Computed values

With PBE0-D3(BJ), we obtain for gaseous AsMe2(NiPr2) a As-C distance (centre to ligand) of 1.959 Å, a As-N distance (centre to ligand) of 1.842 Å, an intrinsic atomic orbital charge on the central As of 0.68 e and a Bader charge on the central As of 1.13 e.
Calculations on gaseous As(tBu)Cl2 (name: (tert-butyl)dichloroarsine) with ωB97X-D3(BJ) yield a As-C distance (center to ligand) of 1.974 Å, a As-Cl distance (center to ligand) of 2.175 Å, a C-As-Cl angle of 99 degrees and a Cl-As-Cl angle of 99 degrees.
With ωB97X-D3(BJ), we obtain for gaseous As(CF3)3⁺ (doublet, cation of: tris(trifluoromethyl)arsine) a As-C distance (center to ligand) of 2.040 Å and a C-As-C angle of 108 degrees.
With ωB97X-D3(BJ), we obtain for gaseous AsPhCl2⁻ (doublet, anion of: dichloro(phenyl)arsine) a As-C distance (center to ligand) of 1.966 Å, a As-Cl distance (center to ligand) of 2.473 Å, a C-As-Cl angle of 91 degrees and a Cl-As-Cl angle of 178 degrees.
Calculations on gaseous AsMe2(OiPr) with PBE0-D3(BJ) yield a As-C distance (centre to ligand) of 1.949 Å, a As-O distance (centre to ligand) of 1.805 Å, an intrinsic atomic orbital charge on the central As of 0.79 e and a Bader charge on the central As of 1.19 e.
With PBE0-D3(BJ), we obtain for gaseous AsMe2(OSiMe3) a As-C distance (centre to ligand) of 1.952 Å, a As-O distance (centre to ligand) of 1.798 Å, an intrinsic atomic orbital charge on the central As of 0.81 e and a Bader charge on the central As of 1.21 e.
With PBE0-D3(BJ), we obtain for gaseous AsMe2Cl a As-C distance (centre to ligand) of 1.954 Å, a As-Cl distance (centre to ligand) of 2.203 Å, an intrinsic atomic orbital charge on the central As of 0.67 e and a Bader charge on the central As of 1.06 e.
Calculations on gaseous AsPhCl2⁺ (doublet, cation of: dichloro(phenyl)arsine) with ωB97X-D3(BJ) yield a As-C distance (center to ligand) of 1.881 Å, a As-Cl distance (center to ligand) of 2.088 Å, a C-As-Cl angle of 110 degrees and a Cl-As-Cl angle of 108 degrees.
With ωB97X-D3(BJ), we obtain for gaseous As(CF3)2 (name: bis(trifluoromethyl)arsenic) a As-C distance (center to ligand) of 2.009 Å and a C-As-C angle of 95 degrees.
With ωB97X-D3(BJ), we obtain for gaseous AsMe (name: methylarsenic) a As-C distance of 1.959 Å.